compound  space group  functional  theoretical VBM–CBM gap [eV]  observed
GaRhMg$_{2}$  Fm$\bar{3}$m  HSE06 hybrid DFT  0.00  -
SnRa$_{3}$Si$_{3}$Se  Cc  HSE06 hybrid DFT  1.26  -
AgSbO$_{3}$  Pmma  HSE06 hybrid DFT  1.57  AgSbO3 (phase not stated): band gap = 2.4 eV
CsReSiN4  P-3m1  r2SCAN+rVV10  1.78  -
ordered In$_{0.5}$Ga$_{0.5}$S  C2/c  r2SCAN meta-GGA  1.77  -
CdMg$_{2}$Te$_{3}$  Cc  HSEsol  2.64  -
V$_{2}$LaSr$_{5}$O$_{7}$N$_{3}$  P$\bar{1}$  HSE06 hybrid DFT  3.51  -
LiSb$_{3}$O$_{8}$  P2$_{1}$/c  HSE06 hybrid DFT  3.04  -
Nb$_{3}$LaO$_{9}$  Pna2$_{1}$  DFT (PBEsol)  2.15  Nb3LaO9 (perovskite): band gap = 3.22 eV
GdIn13Se21  P1  HSE06 hybrid DFT  1.39  -
Ba8AgBi8Cl39  P2  HSEsol  0.92  -
RhNi$_{2}$Si$_{6}$  Cmmm  r2SCAN meta-GGA  0.00  -
CdCl$_{2}$·H$_{2}$O  C2/m  HSE06+D3  1.53  -
Li4NiSn4O12  C2/m  HSE06 hybrid DFT  2.89  -
NbCuRb$_{2}$Te$_{4}$  C2  HSE06 hybrid DFT  1.49  -
MgBi$_{2}$S$_{4}$  C2/m  HSE06 hybrid DFT  2.12  -
SnCaTe$_{2}$  R$\bar{3}$m  HSE06 hybrid DFT  1.52  -
AuPO$_{3}$  P2$_{1}$/c  HSE06 hybrid DFT  4.00  -
Heusler GaTiFe$_{2}$  -  r2SCAN meta-GGA  0.00  -
Li2MgSiS4  Pmn21  HSE06 hybrid DFT  4.49  -
VMgO$_{2}$  P2/c  HSE06 hybrid DFT  3.23  -
Cu2PbSiS4  #31  HSE06 hybrid DFT  2.17  Cu2PbSiS4 (α, trigonal): band gap = 1.69 eV
ZnMg$_{7}$ScLi  P4/nmm  r2SCAN meta-GGA  0.00  -
Bi$_{4}$GeS$_{7}$  P$\bar{3}$m1  HSE06+D3  1.06  -
AgLaO$_{2}$  R$\bar{3}$m  HSE06 hybrid DFT  4.21  -
Li6Nb5WOF35  P1  G0W0 with spin-orbit coupling  4.99  -
AgSb$_{4}$Te$_{4}$F$_{30}$  I$\bar{4}$  HSE06 hybrid DFT  2.02  -
CsSiAsTe  P$\bar{1}$  HSE06 hybrid DFT  1.46  -
Ti$_{8}$Ge$_{16}$O$_{47}$Se  P1  HSE06 hybrid DFT  3.31  -
orthorhombic perovskite ZrCaO$_{3}$  -  G0W0 with spin-orbit coupling  6.28  -
Os4ZnAl6Si  P2  DD-r2SCANH with spin-orbit coupling  0.75  -
WSc$_{6}$N$_{8}$  Fm$\bar{3}$m  r2SCAN meta-GGA  0.73  -